DFT results

| crystal | symmetry | system | functional | remark | result |
|---|---|---|---|---|---|
| rock salt VN | - | - | PBE | - | DOS within ~0.2 eV of E_F 0.850 states/eV per atom |
| LiAu6Cd | P4/mmm | +4.5% [110]/[001] shear strain | LDA | doubtful | DOS within ~0.2 eV of E_F 0.284 states/eV per atom |
| HfZrNbN3 | P3m1 | uniaxial [0001] strain of +4.5%, laterally clamped | r2SCAN | - | DOS within ~0.2 eV of E_F 0.343 states/eV per atom |
| PdNiTe4 | P2/m | +0.75% [010]/[100] shear strain | PBE | - | DOS within ~0.2 eV of E_F 0.487 states/eV per atom |
| Mn2AlSb | P2_1 | +1.6% biaxial strain parallel to (100) | LDA | - | DOS within ~0.2 eV of E_F 0.640 states/eV per atom; near-E_F spin polarization -22.86 %; largest local magnetic moment (spin contribution) 2.685 μB |
| LaZn2 | Imma | -0.8% biaxial strain parallel to (001) | AM05 | - | DOS within ~0.2 eV of E_F 0.850 states/eV per atom |
| In2AuAlSb4 | P-4m2 | - | PBE | - | DOS within ~0.2 eV of E_F 0.451 states/eV per atom |
| ordered Ta0.6Nb0.4C | Cm | uniaxial strain ∥ [001]: +1% | PBEsol | - | DOS within ~0.2 eV of E_F 0.812 states/eV per atom; elastic strain energy 0.897 meV per atom; uniaxial normal stress (compression negative) 2.482 GPa |
| Na2CoPbO4 | C2/m | - | PBE | doubtful | DOS within ~0.2 eV of E_F 0.183 states/eV per atom; near-E_F spin polarization -86.14 % |
| PdSi | P213 | - | PW91 | - | DOS within ~0.2 eV of E_F 0.311 states/eV per atom |
| InGaNSb | P3m1 | +1% biaxial strain parallel to (0001) | PBEsol | - | DOS within ~0.2 eV of E_F 0.206 states/eV per atom; elastic strain energy 1.545 meV per atom; average in-plane normal stress (+ tensile, − compressive) 1.252 GPa |
| Cu2AsCl | P3m1 | -1% biaxial strain parallel to (0001) | PBEsol | - | DOS within ~0.2 eV of E_F 0.358 states/eV per atom; mean carrier speed at the Fermi energy 5.152 10⁵ m/s; elastic strain energy 1.096 meV per atom; average in-plane normal stress (+ tensile, − compressive) -0.924 GPa |
| Cu2NiSn | Amm2 | +1% biaxial strain in the (001) plane | PBEsol | - | DOS within ~0.2 eV of E_F 0.432 states/eV per atom; elastic strain energy 1.551 meV per atom; average in-plane normal stress (+ tensile, − compressive) 2.021 GPa |
| TaWS2Se2 | P3m1 | -0.8% biaxial strain parallel to (0001) | PBE+D3(BJ) | - | DOS within ~0.2 eV of E_F 0.430 states/eV per atom; elastic strain energy 2.073 meV per atom; average in-plane normal stress (+ tensile, − compressive) -2.053 GPa |
| Hf2TiC3 | P-3m1 | - | LDA | - | DOS within ~0.2 eV of E_F 0.145 states/eV per atom |
| PtIn2 | Fm-3m | - | r2SCAN | - | DOS within ~0.2 eV of E_F 0.365 states/eV per atom; mean carrier speed at the Fermi energy 11.85 10⁵ m/s |
| NbSi4C5 | I-4m2 | - | PBEsol | - | DOS within ~0.2 eV of E_F 0.289 states/eV per atom |
| GeTe2 | P4_2/nmc | - | r²SCAN+rVV10 | - | DOS within ~0.2 eV of E_F 0.296 states/eV per atom |
| ordered Ta0.75Nb0.25C | C2/m | uniaxial strain ∥ [001]: -0.5% | PBE | - | DOS within ~0.2 eV of E_F 0.340 states/eV per atom; elastic strain energy 0.429 meV per atom; uniaxial normal stress (compression negative) -2.422 GPa |
| HfZrTiN3 | P3m1 | - | PBE | - | DOS within ~0.2 eV of E_F 0.336 states/eV per atom |
| NbMoCN | C2 | -3% biaxial strain parallel to (001) | PBEsol | - | DOS within ~0.2 eV of E_F 0.171 states/eV per atom; elastic strain energy 46.29 meV per atom; average in-plane normal stress (+ tensile, − compressive) -24.48 GPa |
| PtNi3Ge2Si2 | Pm | uniaxial strain ∥ [001]: +1% | LDA | - | DOS within ~0.2 eV of E_F 0.301 states/eV per atom; elastic strain energy 0.546 meV per atom; uniaxial normal stress (compression negative) 1.299 GPa |
| Zr4TiN5 | R-3m | +1% biaxial strain in the (0001) plane | PBEsol | - | DOS within ~0.2 eV of E_F 0.350 states/eV per atom; elastic strain energy 3.272 meV per atom; average in-plane normal stress (+ tensile, − compressive) 4.663 GPa |
| ordered Al0.5In1.5SbBi | Fmm2 | - | PBEsol | - | DOS within ~0.2 eV of E_F 0.299 states/eV per atom |